First-principles data

We ran ωB97M-V//r²SCAN+rVV10 on BuOH adsorbed on bare Cu2O(111) (molecular adsorption, coverage 0.81 nm⁻²) and found that its ΔE_ads (negative means binding) is -1.68 eV.
We ran rev-vdW-DF2 on Mo(N(CH3)2)4 adsorbed on Mo(110) (remark: this method missed its lab check; some starts fell apart, so it may be short-lived) and found that its binding energy to the surface (negative if bound) is -4.01 eV and its formation energy relative to Mo(s), CH4(g), NH3(g) and H2(g) is 5.19 eV.
When CH3CH(CH3)OH adsorbed at the Al-terminated γ-TiAl(110) surface is calculated with rev-vdW-DF2 (remark: this method missed its lab check), the binding energy to the surface (negative if bound) is -0.85 eV and the E_f [CH4(g)/H2O(g)/H2(g) reference] is 1.28 eV.
When EtOH adsorbed on Si(111), with one Cl on each top Si atom (coverage 0.87 per nm², intact) is calculated with rev-vdW-DF2//r²SCAN+rVV10 (remark: not checked against measurements), the ΔE_ads (negative means binding) is -0.22 eV.
We ran HSE06-D3//r²SCAN+rVV10 on W(CO)6 adsorbed on chlorinated rutile TiO2(110), with 2.6 terminal Cl and 2.6 bridging Cl per nm² (coverage 0.87 per nm², intact) (remark: not checked against measurements; depends on the slab's thickness) and found that its ΔE_ads (negative means binding) is -1.06 eV.
When pyridine adsorbed on chlorinated monoclinic HfO2(-111), with 2.3 terminal Cl and 6.9 bridging Cl per nm² (coverage 0.76 per nm², intact) is calculated with HSE06-D3//r²SCAN+rVV10 (remark: not checked against measurements), the ΔE_ads (negative means binding) is -0.55 eV.
When the MoF6 adsorption complex on Si0.5Ge0.5(100)-(2x1) at an hydrogen coverage of one atom per dimer atom (molecular adsorption, coverage 0.82 nm⁻²) is calculated with HSE06-D3//r²SCAN+rVV10 (remark: not checked against measurements; the program warned about an electronic state; the gap nearly closes, so it's sensitive to the cell and method; one random arrangement of the alloy; at best metastable, as a reacted form is lower in r2SCAN+rVV10), the ΔE_ads (negative means binding) is -0.59 eV.
When HI* on Si-terminated t-MoSi2(112) is calculated with RPBE//rev-vdW-DF2 (remark: the same calculation in rev-vdW-DF2 missed its lab check; some starts fell apart, so it may be short-lived), the binding energy to the surface (negative if bound) is 0.06 eV.
We ran rev-vdW-DF2 on atomic Cl adsorbed on Ir(111) precovered with 6.8 Cl per nm² (1.03 nm² cell) (remark: this method missed its lab check on clean surfaces) and found that its binding energy to the surface (negative if bound) is -2.97 eV and its adsorption energy penalty vs. the clean surface (positive = weaker binding) is 0.26 eV.
We ran rev-vdW-DF2//r²SCAN+rVV10 on a freestanding MoS2 monolayer with adsorbed N2O (molecular adsorption, coverage 0.72 nm⁻²) (remark: not checked against measurements) and found that its ΔE_ads (negative means binding) is -0.16 eV.
When SiMe3Cl adsorbed on 4H-SiC(0001), with one H on each top Si atom (coverage 1.02 per nm², intact) is calculated with RPBE-D3//r²SCAN+rVV10 (remark: not checked against measurements), the ΔE_ads (negative means binding) is -0.32 eV.
When CO adsorbed on bare hexagonal La2O3(0001) (coverage 0.83 per nm², intact) is calculated with rev-vdW-DF2//r²SCAN+rVV10, the ΔE_ads (negative means binding) is -0.27 eV.
When GaEt3 adsorbed on bare Co(0001) (molecular adsorption, coverage 1.19 nm⁻²) is calculated with rev-vdW-DF2 (remark: the same calculation in r2SCAN+rVV10 missed its lab check; at best metastable, as a reacted form is lower in r2SCAN+rVV10), the ΔE_ads (negative means binding) is -1.32 eV.
When SiH3OC(CH3)(CHC(CH3)(O)) on the Co/Si termination of CoSi(100) is calculated with RPBE//rev-vdW-DF2 (remark: the same calculation in rev-vdW-DF2 missed its lab check; a lower, chelated state may have been missed), the binding energy to the surface (negative if bound) is -1.02 eV and the E_form using CH4, H2O, SiH4 and H2 gases as references is 5.18 eV.
When NF3/α-quartz SiO2(0001), geminal silanol density 9.7 nm⁻² (molecular adsorption, coverage 0.70 nm⁻²) is calculated with HSE06-D3//r²SCAN+rVV10 (remark: the same calculation in r2SCAN+rVV10 missed its lab check), the ΔE_ads (negative means binding) is -0.12 eV.
When AlCl3 adsorbed on bare Pt(111) (coverage 0.94 per nm², intact) is calculated with rev-vdW-DF2 (remark: the same calculation in r2SCAN+rVV10 missed its lab check; counts from the monomer, though the vapour can be largely dimers), the ΔE_ads (negative means binding) is -1.79 eV.